First-principles data

When AlInN2 (space group I-42d) (absolute temperature 600 K) is calculated with r²SCAN, the 50% thermal conductivity accumulation frequency is 70 cm⁻¹ and the 90% thermal conductivity accumulation frequency is 154 cm⁻¹.

When AsIn4Sb3 (space group P-43m) (absolute temperature 600 K) is calculated with r2SCAN+rVV10, the 50% thermal conductivity accumulation frequency is 27 cm⁻¹ and the 90% thermal conductivity accumulation frequency is 74 cm⁻¹.

We ran r²SCAN on Ag2O6TeZr (space group R-3) (absolute temperature 600 K) and found that its 50% thermal conductivity accumulation frequency is 106 cm⁻¹ and its 90% thermal conductivity accumulation frequency is 255 cm⁻¹.

When Ba2Cl7Gd (space group P21/c) (absolute temperature 300 K) is calculated with r2SCAN+rVV10, the 50% thermal conductivity accumulation frequency is 28 cm⁻¹ and the 90% thermal conductivity accumulation frequency is 130 cm⁻¹.